Simulation summary

* As2K2OScTi [Immm]: DFT-r2SCAN magnetic moment 0.14 Bohr magnetons per atom
* Ag4In6Sr [P-6m2]: DFT-r2SCAN (remark: metallic, and in good metals electrons carry most of the heat) B/G ratio 4.17, P-wave velocity VP 3.16 km/s, transverse acoustic velocity 1.35 km/s, Debye-averaged speed of sound 1.52 km/s, θD 158 K, minimum lattice thermal conductivity κ_min 0.40 W m⁻¹ K⁻¹
* LaPtSn3 [P21/m]: DFT-r2SCAN electron occupation of the 5d subshell per lanthanum atom 2.1, lanthanum 5d band centre (filled states only, Fermi level at zero) -2.75 eV, electron occupation of the 4f subshell per lanthanum atom 0.2, lanthanum 4f band centre (filled states only, Fermi level at zero) -1.73 eV, electron occupation of the 5d subshell per platinum atom 9.0, platinum 5d band centre (filled states only, Fermi level at zero) -3.78 eV
* Bi4Pt2Sr3 [C2/m]: r2SCAN+rVV10 avg. Bader vol. (Sr) 20.8 Å3, avg. Bader vol. (Pt) 25.1 Å3, avg. Bader vol. (Bi) 37.7 Å3
* BaF5OV [Pbcm]: DFT-r2SCAN CB1–CB2 separation 0.00 eV, effective mass of holes 8.9 m₀, hole DOS mass mdh 8.3 m₀, effective density of states in the valence band at 300 K 6e+20 cm⁻³, E(VB) − E(VB−1) 0.00 eV
* Ca2MgNi4P3 [P-4m2]: DFT-r2SCAN avg. Bader vol. (Ca) 12.3 Å3, avg. Bader vol. (Mg) 5.7 Å3, avg. Bader vol. (Ni) 14.8 Å3, avg. Bader vol. (P) 19.6 Å3
* Cs2ClF [R-3m]: DFT-r2SCAN electronic band gap at the r2SCAN level without SOC 5.77 eV
* BaO3Sn [R-3]: r2SCAN+SOC hole-band spin splitting 0.00 meV, valence-band linear Rashba/Dresselhaus spin-splitting coefficient 0.00 eV Å, conduction band spin-splitting energy 0.00 meV, spin-splitting parameter α of the conduction band 0.00 eV Å
* AgBrCl4Pb2 [C2/m]: r2SCAN shifted to the HSE06 gap+SOC direct absorption onset at α = 1 μm⁻¹ 3.48 eV, computed onset energy in excess of the band gap Eg 0.33 eV, direct absorption onset at α = 10 μm⁻¹ 3.79 eV, direct absorption coefficient at 589 nm 0.00 per μm, ideal PCE at 0.5 μm absorber thickness (direct transitions only) 1.3 %
* AmCl6CuRb2 [C2/m]: r2SCAN+rVV10 americium 5f band centre (filled states only, Fermi level at zero) -0.82 eV, electron occupation of the 3p subshell per chlorine atom 5.5, chlorine 3p band centre (filled states only, Fermi level at zero) -3.82 eV
* GeNiSr [C2/m]: DFT-r2SCAN modulus of elasticity in shear 27.2 GPa, elastic modulus 69.3 GPa, Poisson's ratio σ 0.27, ρ_calc 5.36 g/cm³, bulk modulus (K) 49.0 GPa, universal anisotropy factor AU 1.8
* AgBePO4 [I-4]: r2SCAN+SOC hole-band spin splitting 59 meV, conduction band spin-splitting energy 0.00 meV
* Sb2YbZn2 [P-3m1]: r2SCAN+rVV10 avg. Bader vol. (Yb) 17.9 Å3, avg. Bader vol. (Zn) 17.2 Å3, avg. Bader vol. (Sb) 35.3 Å3
* AsFeTi2 [P21/m]: DFT-r2SCAN avg. Bader vol. (Ti) 10.8 Å3, avg. Bader vol. (Fe) 17.3 Å3, avg. Bader vol. (As) 21.8 Å3
* IrMg2Sr [Cmcm]: DFT-r2SCAN ΔEf -0.32 eV/atom
* CeInKSe3 [P21/m]: r2SCAN+rVV10 distance between the nearest indium and selenium atoms 2.70 angstrom, distance between the nearest cerium and selenium atoms 2.89 angstrom, distance between the nearest potassium and selenium atoms 3.25 angstrom